r2SCAN+rVV10 gives the reaction Ir(acac)3 → C15H20IrO6* + H* (by C-H scission; Ir(acac)3 = tris(acetylacetonato)iridium) at a full inhibitor layer of (dimethylamino)trimethylsilane (bound by SiMe3(NMe2) → SiC5H14N* + ½ H2; 1.9 per nm²), less one molecule per cell, on Ru (0001), bare (1.57 nm² cell) (remark: not checked against measurements) a transition-state energy (relative to the separated reactants) of -1.40 eV, an activation barrier (from the adsorbed state) of 0.05 eV, a shift of the transition-state energy by the inhibitor (inhibited less uninhibited surface, each at its best site) of 1.86 eV and a reaction energy (from the separated reactants to the adsorbed products) of -1.78 eV.

r2SCAN+rVV10 predicts that the reaction Ta(NMe2)5 → Ta(NMe2)4* + NMe2* (Ta(NMe2)5 = pentakis(dimethylamido)tantalum) at a full inhibitor layer of aniline (bound by aniline → C6H6N* + ½ H2; 2.7 per nm²), less one molecule per cell, on W (110), bare (1.48 nm² cell) (remark: not checked against measurements) has a transition-state energy (relative to the separated reactants) of 0.79 eV, an activation barrier (from the adsorbed state) of 1.92 eV and a shift of the transition-state energy by the inhibitor (inhibited less uninhibited surface, each at its best site) of 3.34 eV.